First-principles data

Compound	Case	Functional	Remark	BE(O 1s) relative to E_vac of the surface prior to adsorption (single-line experimental calibration) [eV]	ΔBE(O 1s) vs. the substrate peak [eV]
bare (1̄11) surface of monoclinic ZrO₂	surface O atom (bonded to 2 Zr, and to Al of the adsorbate; level with the adsorbate-free surface's top heavy atom) beside intact adsorbed AlEt3, adsorbed at a surface density of 0.75 × 10¹⁴ per cm²	HSE06 ΔSCF on r2SCAN+rVV10 geometries	its lab check passed, but had no case like this	534.87	-0.30
hydroxylated α-Al2O3(0001), with 5.1 terminal OH and 5.1 bridging OH per nm²	surface O atom (bonded to 3 Al; accepting an H bond from O; 2.4 Å below the adsorbate-free surface's top heavy atom) beside reacted SiMe3Cl (split into C3H9Si (on O) and Cl (on Al)), coverage 0.73 per nm²	PBEsol ΔSCF on r2SCAN+rVV10 geometries	its lab check passed, but had no case like this; other products may be lower	536.39	-0.12